Computed values

Within rev-vdW-DF2, CNOF5 [P1] is found to have a volume of 14.6 Å³/atom. BaGe₂F [P4/nmm] was studied in DFT (PBEsol), where its volume equals 21.8 Å³/atom.